Computed values

compound  space group  system  method  remark  result
GaAs  F-43m  perfect 60° dislocation, Burgers vector 1/2⟨110⟩, line along ⟨110⟩, glide plane (111), core structure: Ga core: glide set, with a 5/7 ring and a single period; As core: glide set, with a 5/7 ring and its core atoms paired along the line, dipole array with cores 20 Å apart  dielectric-dependent r2SCAN hybrid on r2SCAN geometries  the same calculation in HSE06 missed its lab check  energy of the highest occupied state above the bulk valence band maximum, taken over both cores, for a bulk band gap of 1.37 eV 0.34 eV; lowest unoccupied state above the bulk valence band maximum, over both dislocation cores, for a bulk band gap of 1.37 eV 1.06 eV
BN  F-43m  undissociated screw dislocation, b = 1/2⟨110⟩, line direction ⟨110⟩, lowest-energy core found, periodic dislocation dipole, core separation 13 Å  HSE06 on r2SCAN geometries  this method missed its lab check  E_HOMO − E_VBM(bulk), with bulk Eg = 5.79 eV 1.71 eV; lowest unoccupied state above the bulk valence band maximum, for a bulk band gap of 5.79 eV 4.51 eV